First-principles data

A C atom (bonded to 3 H and N; one of 4 alike) of intact adsorbed SiMe2(NMe2)2 on InP(110) (clean surface) (coverage = 0.68/nm2) was studied in HSE06 ΔSCF on r²SCAN+rVV10 geometries (remark: not checked against measurements), where its carbon 1s core-level shift (CLS) vs. the C atom with 3 H and one N as nearest neighbours in the free SiMe2(NMe2)2 molecule equals -0.17 eV.
A C atom (in a molecule with no bond to the surface; bonded to 4 C; one of 2 alike) of intact adsorbed 2,2,6,6-tetramethyl-3,5-heptanedione (enol) on hydroxylated α-cristobalite SiO$_{2}$(101) (single silanols, 4.9 OH/nm²) (coverage = 0.61/nm2) was studied in PBEsol ΔSCF on r²SCAN+rVV10 geometries (remark: not checked against measurements), where its core-level C 1s binding-energy shift (relative to C bonded to 4 C in gaseous Hthd, a mean over 2 such atoms) equals 0.15 eV.
Within PBEsol ΔSCF on r²SCAN geometries, a substitutional N impurity adjacent to a substitutional Be impurity (N$_{C}$–Be$_{C}$) in cubic diamond (C) (charge -1, atom: C with 3 C at 1.51 Å and 1 Be at 1.64 Å, 1.6 Å from the defect) (remark: such values missed their lab check; one k-point can split like atoms by about 0.3 eV) is found to have a C 1s core-level binding energy shift from the defect-free crystal of -3.25 eV.
Within PBEsol ΔSCF on r²SCAN+rVV10 geometries, a C atom (in a molecule with no bond to the surface; bonded to O and Ru; one of 3 alike) of intact adsorbed tricarbonyl(2,3-dimethylbutadiene)ruthenium on hydroxylated α-Al2O3(0001), with 15.3 bridging OH per nm² (coverage 0.73 per nm²) (remark: not checked against measurements) is found to have a core-level C 1s binding-energy shift (relative to C bonded to O and Ru in gaseous Ru(dmbd)(CO)3) of -1.27 eV.
A C atom (bonded to H and 2 C; one of 3 alike) of intact adsorbed MgCp2 on fluorinated ($\bar{1}$11) surface of monoclinic HfO$_{2}$ with 18.3 F atoms per nm² (coverage = 0.76/nm2) was studied in r²SCAN ΔSCF on r²SCAN+rVV10 geometries (remark: not checked against measurements; the surface is metastable, as it has a lower form; partly dissociated, with a bond stretched by over 18%; a bond of the surface opens; less sure, as electrons probably drifted into a level that the hole pulls down), where its carbon 1s core-electron binding energy shift (ΔCEBE) relative to the C site bonded to H, 2 C and Mg in a free magnesocene molecule equals 1.06 eV and its screening contribution to the C 1s CLS with respect to C bonded to H, 2 C and Mg in MgCp2(g) equals -1.18 eV.
A C atom (bonded to 4 C) of intact adsorbed dicobalt hexacarbonyl tert-butylacetylene on bare C54-TiSi2(001) (coverage 0.64 per nm²) was studied in RPBE ΔSCF on r²SCAN+rVV10 geometries (remark: not checked against measurements; the thin slab distorts; the surface is metastable, as it has a lower form; partly dissociated, with a bond stretched by over 18%; a charge-transfer final state, so the main line may lie higher), where its core-level C 1s binding-energy shift (relative to C bonded to 4 C in gaseous CCTBA, after adding the adsorbate-free surface's work function) equals -2.21 eV.
A C atom (bonded to 3 H and C; C-C 1.51 Å) of intact adsorbed iPrOH on bare bixbyite In2O3(111) (coverage 0.56 per nm²) was studied in r²SCAN ΔSCF on r²SCAN+rVV10 geometries (remark: not checked against measurements), where its core-level C 1s binding-energy shift (relative to C bonded to 3 H and C in gaseous iPrOH) equals -0.13 eV, its initial-state part of the C 1s shift (relative to C bonded to 3 H and C in gaseous iPrOH) equals 1.19 eV and its final-state (screening) part of the C 1s shift (relative to C bonded to 3 H and C in gaseous iPrOH) equals -1.32 eV.
Within r²SCAN ΔSCF on r²SCAN+rVV10 geometries, a C atom (in C9H17N2Zr; bonded to H, 2 C and Zr; one of 5 alike) of the adsorbed product of the step N-H* + ZrCp(NMe2)3 → N-Zr(C5H5)(NMe2)2* + HNMe2 on AlN(10$\bar{1}$0) surface with every topmost Al capped by one NH$_{2}$ and every topmost N by one H (coverage = 1.08/nm2) (remark: not checked against measurements; the product may have lower forms) is found to have a shift in C 1s binding energy relative to the C with H, 2 C and Zr neighbours in gaseous ZrCp(NMe2)3 of -1.35 eV, an initial-state part of the C 1s shift (relative to C bonded to H, 2 C and Zr in gaseous ZrCp(NMe2)3) of -0.50 eV and a final-state (screening) part of the C 1s shift (relative to C bonded to H, 2 C and Zr in gaseous ZrCp(NMe2)3) of -0.85 eV.
Within r²SCAN ΔSCF on r²SCAN+rVV10 geometries, a C atom (in C11H20O2; bonded to 3 H and C; one of 6 alike) of reacted 2,2,6,6-tetramethyl-3,5-heptanedione (enol) (inserted into a surface Si-N bond) on a-Si$_{3}$N$_{4}$ surface at coverages of 4.3 nm⁻² for NH$_{2}$ and 4.3 nm⁻² for NH (coverage = 0.43/nm2) (remark: not checked against measurements; one small patch, and a learned potential made the glass; the surface is metastable, as it has a lower form; other products may be lower) is found to have a core-level C 1s binding-energy shift (relative to C bonded to 3 H and C in gaseous Hthd, a mean over 6 such atoms) of -1.75 eV, an initial-state part of the C 1s shift (relative to C bonded to 3 H and C in gaseous Hthd, a mean over 6 such atoms) of -0.60 eV and a final-state (screening) part of the C 1s shift (relative to C bonded to 3 H and C in gaseous Hthd, a mean over 6 such atoms) of -1.15 eV.
A C atom (bonded to O and Cr; one of 3 alike) of intact adsorbed Cr(CO)6 on bare Mo(110) (coverage 0.89 per nm²) was studied in PBEsol ΔSCF on r²SCAN+rVV10 geometries (remark: not checked against measurements), where its C 1s CLS with the bare substrate's work function added, vs. gaseous Cr(CO)$_{6}$ (C site bonded to O and Cr) equals -2.67 eV.
Within PBEsol ΔSCF on r²SCAN+rVV10 geometries, a C atom (in C5HF4O2; bonded to H and 2 C, and to 2 Ti of the surface) of reacted hexafluoroacetylacetone (enol) (split into C5HF4O2 (on Ti), 2 × F (on Ti) and H (on Ti)) on bare Ti(0001) (coverage 0.84 per nm²) (remark: not checked against measurements; other products may be lower) is found to have a core-level C 1s binding-energy shift (relative to C bonded to H and 2 C in gaseous Hhfac, after adding the adsorbate-free surface's work function) of -2.53 eV.
A C atom (bonded to N and 3 C; one of 2 alike) of intact adsorbed SiH2(NHtBu)2 on Ru(0001) with 1 ML of H in fcc sites (coverage = 0.63/nm2) was studied in RPBE ΔSCF on r²SCAN+rVV10 geometries (remark: not checked against measurements; at best metastable, as a reacted form is lower; a charge-transfer final state, so the main line may lie higher), where its core-level C 1s binding-energy shift (relative to C bonded to N and 3 C in gaseous SiH2(NHtBu)2, after adding the adsorbate-free surface's work function) equals -0.47 eV.
Within HSE06 ΔSCF on r²SCAN+rVV10 geometries, a C atom (bonded to H and 2 C; one of 5 alike) of intact adsorbed aniline on ZnO(10$\bar{1}$0) (wurtzite), fluorinated, 11.9 F per square nanometre (coverage = 0.75/nm2) (remark: not checked against measurements; the surface is metastable, as it has a lower form; a bond of the surface opens) is found to have a core-electron binding-energy shift of C 1s relative to C bonded to H and 2 C in aniline vapour, averaged over 5 such atoms of 0.97 eV.
Within HSE06 ΔSCF on r²SCAN+rVV10 geometries, a C atom (bonded to 3 H and N; C-N 1.47 Å; one of 2 alike) of intact adsorbed ZrCp(NMe2)3 on Si(100)-(2×1), with one F on each dimer atom (coverage 0.85 per nm²) (remark: not checked against measurements; at best metastable, as a reacted form is lower) is found to have a C 1s binding energy shift with respect to C bound to 3 H and one N in gas-phase CpZr(NMe2)3 of 0.58 eV.
A C atom (bonded to 1 C at 1.57 Å and 3 Si at 1.93 to 1.95 Å; 1.7 Å from the defect's centre; 3.9 Å into the 4H-SiC from the interface) at a Si vacancy (charge +1; spin moment 1 μB; 5.3 Å into the 4H-SiC from the interface) in a stack of SiO$_{2}$ layer on the 4H-SiC(11$\bar{2}$0) surface was studied in PBEsol ΔSCF on HSE06 geometries (remark: atoms' shifts narrowly missed their lab check; one small model of the interface; the mean of any spin-split line; atoms move off their sites), where its C 1s binding energy minus its average over interior sites of the 4H-SiC without the defect equals 1.14 eV.
A C atom (bonded to H, 2 C and Co; one of 5 alike) of intact adsorbed CoCp(CO)2 on bare GaAs(110) (coverage 0.74 per nm²) was studied in PBEsol ΔSCF on r²SCAN+rVV10 geometries (remark: not checked against measurements; less sure, as electrons probably drifted into a level that the hole pulls down), where its core-level C 1s binding-energy shift (relative to C bonded to H, 2 C and Co in gaseous CoCp(CO)2) equals -0.38 eV.
A C atom (in C12H10Co2O6; bonded to 3 C and Co) of reacted dicobalt hexacarbonyl tert-butylacetylene (rearranged) on pristine ($\bar{1}$11) facet of m-ZrO$_{2}$ (coverage = 0.75/nm2) was studied in PBEsol ΔSCF on r²SCAN+rVV10 geometries (remark: not checked against measurements; other products may be lower), where its core-level C 1s binding-energy shift (relative to C bonded to 2 C and 2 Co in gaseous CCTBA) equals -0.17 eV.
A C atom (in C4H9O; bonded to 2 H and 2 C; one of 2 alike) of reacted butanal (turned into C4H9O (with H from the slab, on Si)) on H-terminated Si$_{0.5}$Ge$_{0.5}$(100)-(2×1) (one H per dimer atom) (coverage = 0.82/nm2) was studied in HSE06 ΔSCF on r²SCAN+rVV10 geometries (remark: not checked against measurements; one random arrangement of the alloy; other products may be lower), where its core-level C 1s binding-energy shift (relative to C bonded to 2 H and 2 C in gaseous butanal, a mean over 2 such atoms) equals -1.84 eV.
N at the C position adjacent to Ge at the Si position (N$_{C}$–Ge$_{Si}$) in 4H-CSi (4H polytype, charge +1, on the Si site with 4 C at 1.89 to 1.90 Å and the C site with 4 Si at 1.88 to 1.90 Å, atom: C with 3 Si at 1.88 to 1.90 Å and 1 Ge at 1.93 Å, 1.9 Å from the defect) was studied in PBEsol ΔSCF on r²SCAN geometries (remark: such values missed their lab check), where its C 1s BE shift referenced to the same crystallographic site in the pristine host equals 0.58 eV and its C 1s core-level shift with respect to the site-averaged pristine bulk value equals 0.60 eV.
A C atom (bonded to 3 H and N; one of 6 alike) of intact adsorbed HfCp(NMe2)3 on clean W(110) (coverage = 0.88/nm2) was studied in RPBE ΔSCF on r²SCAN+rVV10 geometries (remark: not checked against measurements; partly dissociated, with a bond stretched by over 18%; the hole is probably overscreened in this small cell; a charge-transfer final state, so the main line may lie higher), where its work-function-corrected C 1s BE shift (adsorbate-free surface Φ added) relative to C coordinated to 3 H and one N in tris(dimethylamino)cyclopentadienylhafnium vapor equals -0.02 eV.
Within r²SCAN ΔSCF on r²SCAN+rVV10 geometries, a C atom (bonded to 3 H and Cl) of intact adsorbed CH3Cl on clean Cu(111) (coverage = 1.14/nm2) (remark: not checked against measurements) is found to have a C 1s CLS (reference: C bonded to 3 H and Cl in CH$_{3}$Cl gas, WF of the adsorbate-free surface added) of -1.89 eV, an initial-state part of the C 1s shift (relative to C bonded to 3 H and Cl in gaseous CH3Cl, after adding the adsorbate-free surface's work function) of 0.99 eV and a final-state (screening) part of the C 1s shift (relative to C bonded to 3 H and Cl in gaseous CH3Cl, after adding the adsorbate-free surface's work function) of -2.88 eV.
A C atom (in C5MoO5; bonded to O and Mo, and to Pd of the surface; one of 3 alike) of reacted Mo(CO)6 (split into C5MoO5 (on Pd) and CO (on Pd)) on clean Pd(111) (coverage = 0.95/nm2) was studied in PBEsol ΔSCF on r²SCAN+rVV10 geometries (remark: not checked against measurements; other products may be lower), where its C 1s core-level shift (work function of the adsorbate-free surface added) with respect to C bound to O and Mo in gaseous molybdenum hexacarbonyl equals -2.57 eV.
A C atom (bonded to H and 2 C) of intact adsorbed acetylacetone (enol) on Cu$_{2}$O(111) (clean surface) (coverage = 0.81/nm2) was studied in HSE06 ΔSCF on r²SCAN+rVV10 geometries (remark: not checked against measurements; another termination may be more stable; the surface is metastable, as it has a lower form; includes a rearrangement of the slab; less sure, as electrons probably drifted into a level that the hole pulls down), where its C 1s core-level shift with respect to the C bound to H and 2 C atoms in gaseous Hacac equals 0.13 eV.
Within r²SCAN ΔSCF on r²SCAN+rVV10 geometries, a C atom (in C6H5CoO; bonded to O and Co, and to 3 Ni of the surface) of the adsorbed product of the step CoCp(CO)2 → Co(C5H5)(CO)* + CO* on clean Ni(111) (coverage = 1.20/nm2) (remark: not checked against measurements; the product may have lower forms) is found to have a C 1s binding energy shift vs. C bound to O and Co in gaseous CpCo(CO)2 (adsorbate-free surface's work function added) of -2.69 eV, an initial-state part of the C 1s shift (relative to C bonded to O and Co in gaseous CoCp(CO)2, after adding the adsorbate-free surface's work function) of 0.54 eV and a final-state (screening) part of the C 1s shift (relative to C bonded to O and Co in gaseous CoCp(CO)2, after adding the adsorbate-free surface's work function) of -3.23 eV.